Simulation summary

Within SCAN+rVV10, the neutral sulfur vacancy in AuCsSe$_2$S (space group C2/c, #15) (30-atom supercell, referenced to the pure elements) (remark: doubtful: it includes the strain energy of another functional's geometry) is found to have a defect formation enthalpy ΔH$_f$ of 0.5 eV.
Heusler Mn2VAl (space group Fm-3m) was studied in vdW-DF-cx (remark: doubtful), where its magnetization M equals 0.5 μ_B/atom. In experiments on Mn2VAl (Fm-3m), the saturation moment per atom is 0.485 μB (L21, 5 K).
Ga$_4$AgAu$_3$Sr$_2$ (space group P$\bar{4}$m2, #115) was studied in r²SCAN+rVV10, where its density of states within about 0.4 eV of the Fermi energy equals 0.430 states/eV per atom.
Within PBEsol, a (11$\bar{2}$0) slab of ZnCsAs (space group P$\bar{6}$m2, #187) (thickness t = 6.3 Å) is found to have a valence band maximum below the vacuum level of 3.5 eV.
A (111) slab of L12 Rh$_3$Nb (thickness t = 6.7 Å) was studied in mBEEF, where its calculated band-gap energy equals 0.0 eV.
Within PBEsol, the (100) surface of VSnO4 (space group I41md) (9.8 Å film) (remark: doubtful) is found to have a surface energy γ of 0.5 J/m².
A substitutional sulfur impurity at the oxygen site (2-fold site) in Cu$_2$IrO$_5$ (space group C2/c, #15) (1-in-30 replacement) was studied in r2SCAN, where its substitutional energy equals 2.1 eV.
A substitutional germanium impurity at the arsenic site (site 4 of 6) in AlGa$_2$In$_3$As$_6$ (space group Pm, #6) (1-in-24 replacement) was studied in PBEsol, where its calculated E$_{LUMO}$ − E$_{HOMO}$ equals 0.000 eV.
Within r2SCAN, Mn substituting for Pt (site 1 of 3) in Sr2Pt4Zn3Ga (space group C222) (1 in 12) is found to have a substitutional energy of 1.5 eV.
A (010) slab of SrTeO$_4$ (space group P2/c, #13) (thickness t = 18.1 Å) was studied in PBEsol, where its calculated band-gap energy equals 1.8 eV.
A (100) slab of β-PtO$_2$ (thickness t = 6.7 Å) was studied in PBEsol, where its surface energy γ equals 1.7 J/m².
Within HSE06, AgAl8 (space group I4/mmm) (remark: doubtful: it includes the strain energy of another functional's geometry) is found to have an E$_{form}$ of 0.0 eV atom⁻¹.
A (010) slab of K$_2$S$_2$O$_5$ (space group P2$_1$/m, #11) (thickness t = 6.1 Å) was studied in LDA (remark: doubtful: it includes the strain energy of another functional's geometry), where its surface energy γ equals 0.3 J/m².
Within HSE06, a (001) slab of PtSbAs (space group P2$_1$/c, #14) (thickness t = 9.4 Å) is found to have a work function φ of 5.0 eV.
A (010) slab of Y$_2$Te$_3$ (space group Fddd, #70) (thickness t = 12.1 Å) was studied in AM05 (remark: doubtful: it includes the strain energy of another functional's geometry), where its surface energy γ equals 0.4 J/m².
A free-standing 2D crystal of HfTaV2S8 (space group P2/m) (1 monolayer) was studied in r²SCAN+D3(BJ), where its work function φ equals 5.9 eV.
Within r²SCAN+D3(BJ)-ATM+SOC, a neutral Te vacancy (site 3 of 4) in Cd5ZnS2Te4 (space group P3m1) (48-atom cell, from the pure elements) (remark: doubtful: it includes the strain energy of another functional's geometry) is found to have a defect formation enthalpy ΔH$_f$ of 2.8 eV.
Within LDA, a substitutional bismuth impurity at the tellurium site in Hf$_3$S$_5$Te (space group P3m1, #156) (1-in-4 replacement) (remark: doubtful) is found to have a density of states within about 0.4 eV of the Fermi energy of 0.237 states/eV per atom.
A substitutional iron impurity at the cobalt site (next to 6 Al, 2 Co and 4 Ta) in Al$_3$Co$_3$Ta$_2$ (space group P$\bar{4}$m2, #115) (1-in-12 replacement) was studied in N12 (remark: doubtful), where its density of states within about 0.4 eV of the Fermi energy equals 1.031 states/eV per atom, its spin polarization around the Fermi energy equals -0.63 %, its net spin magnetization integrated over the cell equals 1.862 μ_B and its largest local magnetic moment (spin contribution) equals 1.525 μ_B.
Within r²SCAN+SOC, a substitutional yttrium impurity at the platinum site in In$_2$Pt$_3$ (space group P6$_3$/mmc, #194) (1-in-24 replacement) is found to have a density of states within about 0.4 eV of the Fermi energy of 0.287 states/eV per atom.
A (10$\bar{1}$0) slab of Al$_3$RhMg$_3$Si$_2$ (space group P$\bar{6}$2m, #189) (thickness t = 5.8 Å) was studied in HSE06, where its density of states within about 0.2 eV of the Fermi energy equals 0.421 states/eV per atom.
The (101) surface of MgLa2Cu2 (space group P4/mbm) (7.0 Å film) was studied in HSE06, where its calculated band-gap energy equals 0.0 eV.
Within MACE-MPA-0 (machine-learned potential), the neutral ruthenium vacancy (site 1 of 4) in Al$_8$CuCoRu$_6$ (space group P4/mmm, #123) (32-atom supercell, referenced to the pure elements) is found to have a defect formation enthalpy ΔH$_f$ of 1.3 eV.
Within LDA, a substitutional selenium impurity at the bromine site in HgAg$_2$Br$_4$ (space group I$\bar{4}$2m, #121) (1-in-20 replacement) is found to have a calculated largest eigenvalue gap in the neighborhood of the Fermi level of 0.833 eV and a calculated E$_{LUMO}$ − E$_{HOMO}$ of 0.119 eV.
Within r2SCAN, the (11-20) surface of Y5N (space group R-3m) (6.9 Å film) is found to have a calculated band-gap energy of 0.0 eV.
Within r2SCAN, the neutral sulfur vacancy (next to 4 Cd) in ZnCd$_3$S$_2$Te$_2$ (space group Pmm2, #25) (32-atom simulation cell) is found to have an average nearest-neighbor outward relaxation at the defect site of -0.161 Å and a largest displacement magnitude among host-lattice atoms of 0.999 Å.
ErPb7S8 (space group I4/mmm) (far pair) was studied in PBEsol, where its minimum Er–Er separation equals 5.875 Å.
A substitutional phosphorus impurity at the oxygen site (site 1 of 2) in LuH$_2$O$_2$Cl (space group Pnma, #62) (1-in-16 replacement) was studied in DD-RSH-CAM (remark: doubtful: the result may have an error that comes from the set-up or the analysis), where its largest local magnetic moment (spin contribution) equals 0.107 μ_B.
Co$_3$Rh$_3$MoTa (space group P$\bar{6}$m2, #187) was studied in PBEsol+DMFT, where its largest lasting magnetic moment of any d shell in the paramagnetic regime equals 0.343 μ_B and its maximum equal-time d-shell moment equals 1.788 μ_B.
MnPt4Co2Ni2 (space group Immm) was studied in r2SCAN, where its mean Co–neighbor distance (12 nearest neighbors) equals 2.635 Å.
YSbO$_3$ (space group R3m, #160) was studied in r2SCAN, where its ρ equals 4.848 g/cm³, its average nearest-neighbor distance equals 2.027 Å, its unit-cell parameter a equals 6.221 Å, its lattice constant c equals 7.931 Å and its mean Sb–neighbor distance (6 nearest neighbors) equals 2.643 Å.
A neutral gallium self-interstitial in GaPt$_2$SrGe (space group P4/nmm, #129) (30-atom simulation cell) was studied in HISS, where its density of states within about 0.4 eV of the Fermi energy equals 0.356 states/eV per atom.